DFT (PBE) predicts that magnesium incorporated on the aluminum sublattice (Mg_{Al}) in AlF3 (space group Pm-3m) (substituted fraction x = 1/8) (remark: doubtful) has a net spin moment of the cell of 0.318 μB and a largest spin moment on one atom of 0.022 μB.

DFT (PBEsol) predicts that Pb substituting for Sb in La2Sb (space group I4/mmm) (1 in 10) has a substitution energy of 1.31 eV.

revPBE predicts that neutral interstitial fluorine (F_{i}) in α-CaH2 (supercell of 24 atoms) (remark: doubtful) has a calculated widest gap near the Fermi level of 1.490 eV and a calculated gap between filled and empty levels of 0.421 eV.

rev-vdW-DF2 gives a 2D sheet of GeSb2Te4 (space group R3m) (1L) a hole mass (harmonic mean over directions) of 0.321 m_e.

DFT (PBE) predicts that Mn substituting for Fe in FeNiB2 (space group Pmn21) (25% Mn) has a density of states within about 0.4 eV of the Fermi level of 0.515 states/eV per atom, a spin polarisation near the Fermi level of -25.86 %, a net spin moment of the cell of 2.967 μB and a largest spin moment on one atom of 1.131 μB.

r2SCAN meta-GGA predicts that the (110) surface of ScTaGe4 (space group F222) (4.4 Å film) has a density of states within about 0.2 eV of the Fermi level of 0.536 states/eV per atom.

revPBE gives the (11-20) surface of Al2GaP3 (space group P3m1) (film 5.8 angstroms in thickness) an electron affinity of 4.96 eV.

r²SCAN+rVV10+SOC gives fluorine incorporated on the nitrogen sublattice (F_{N}) (next to 6 Ti) in Ti2HfN3 (space group P-3m1) (substituted fraction x = 1/12) a substitution energy of -0.15 eV.